Computed values

crystal; space group; system; method; result
rhombohedral Co₄Pd; #166; (10-11) surface plane, film 6.6 angstroms in thickness; optB88-vdW; "near-Fermi-level density of states (DOS, window half-width ≈ 0.2 eV) 1.150 states/eV per atom; spin polarization around the Fermi energy -72.61 %; maximum local spin moment 1.952 μB"
SrCaAg; C2/m; (010) surface, 8.7 Å film; PBEsol; near-Fermi-level density of states (DOS, window half-width ≈ 0.2 eV) 0.812 states/eV per atom